First-principles data

compound & space group & theory & result \\
\hline
monoclinic RaPbI$_{4}$ & C2/m & r2SCAN + spin-orbit coupling & valence-band spin splitting 0.00 meV; linear spin-splitting coefficient for holes 0.00 eV Å; conduction-electron spin splitting 0.00 meV; spin-splitting coefficient α$_{CB}$ 0.00 eV Å \\
monoclinic CsKSiTeS$_{2}$ & C2/m & r2SCAN + spin-orbit coupling & valence-band spin splitting 0.00 meV; linear spin-splitting coefficient for holes 0.00 eV Å; conduction-electron spin splitting 0.00 meV; spin-splitting coefficient α$_{CB}$ 0.00 eV Å \\
cubic Y$_{2}$O$_{3}$ & - & r2SCAN + spin-orbit coupling & valence-band spin splitting 0.00 meV; linear spin-splitting coefficient for holes 0.00 eV Å; conduction-electron spin splitting 0.00 meV; spin-splitting coefficient α$_{CB}$ 0.00 eV Å \\
Cu2MgSiSe4 & I-42m & r2SCAN + spin-orbit coupling & valence-band spin splitting 0.00 meV; linear spin-splitting coefficient for holes 0.06 eV Å; conduction-electron spin splitting 0.00 meV \\
hexagonal Cs$_{3}$NbF$_{8}$ & P6$_{3}$mc & r2SCAN + spin-orbit coupling & valence-band spin splitting 0.00 meV; conduction-electron spin splitting 0.00 meV \\
triclinic Na$_{5}$H$_{29}$I$_{2}$O$_{24}$ & P-1 & r2SCAN + spin-orbit coupling & valence-band spin splitting 0.00 meV; linear spin-splitting coefficient for holes 0.00 eV Å; conduction-electron spin splitting 0.00 meV; spin-splitting coefficient α$_{CB}$ 0.00 eV Å \\
trigonal Ba$_{2}$SrAs$_{2}$ & P-3m1 & r2SCAN + spin-orbit coupling & valence-band spin splitting 0.00 meV; linear spin-splitting coefficient for holes 0.00 eV Å; conduction-electron spin splitting 0.00 meV; spin-splitting coefficient α$_{CB}$ 0.00 eV Å \\
monoclinic C$_{3}$H$_{5}$N$_{9}$O$_{4}$ & P2$_{1}$/m & r2SCAN + spin-orbit coupling & valence-band spin splitting 0.00 meV; linear spin-splitting coefficient for holes 0.00 eV Å; conduction-electron spin splitting 0.00 meV; spin-splitting coefficient α$_{CB}$ 0.00 eV Å \\
tetragonal Cs$_{3}$ZnF$_{5}$ & I4/mcm & r2SCAN + spin-orbit coupling & valence-band spin splitting 0.00 meV; linear spin-splitting coefficient for holes 0.00 eV Å; conduction-electron spin splitting 0.00 meV; spin-splitting coefficient α$_{CB}$ 0.00 eV Å \\
triclinic Re$_{2}$P$_{5}$ & P-1 & r2SCAN + spin-orbit coupling & valence-band spin splitting 0.00 meV; linear spin-splitting coefficient for holes 0.00 eV Å; conduction-electron spin splitting 0.00 meV; spin-splitting coefficient α$_{CB}$ 0.00 eV Å \\
rhombohedral Ga$_{4}$B$_{6}$O$_{15}$ & R3 & r2SCAN + spin-orbit coupling & valence-band spin splitting 2 meV; conduction-electron spin splitting 0.00 meV \\
orthorhombic C$_{3}$H$_{7}$NS & P2$_{1}$2$_{1}$2$_{1}$ & r2SCAN + spin-orbit coupling & valence-band spin splitting 0.00 meV; conduction-electron spin splitting 1 meV \\
orthorhombic NbF$_{5}$ & Pnma & r2SCAN + spin-orbit coupling & valence-band spin splitting 0.00 meV; linear spin-splitting coefficient for holes 0.00 eV Å; conduction-electron spin splitting 0.00 meV; spin-splitting coefficient α$_{CB}$ 0.00 eV Å \\
monoclinic ThSe$_{3}$ & P2$_{1}$/m & r2SCAN + spin-orbit coupling & valence-band spin splitting 0.00 meV; linear spin-splitting coefficient for holes 0.00 eV Å; conduction-electron spin splitting 0.00 meV; spin-splitting coefficient α$_{CB}$ 0.00 eV Å \\
monoclinic FrAlS$_{2}$ & C2/c & r2SCAN + spin-orbit coupling & valence-band spin splitting 0.00 meV; linear spin-splitting coefficient for holes 0.00 eV Å; conduction-electron spin splitting 0.00 meV; spin-splitting coefficient α$_{CB}$ 0.00 eV Å \\
triclinic NbSbF$_{10}$ & P-1 & r2SCAN + spin-orbit coupling & valence-band spin splitting 0.00 meV; linear spin-splitting coefficient for holes 0.00 eV Å; conduction-electron spin splitting 0.00 meV; spin-splitting coefficient α$_{CB}$ 0.00 eV Å \\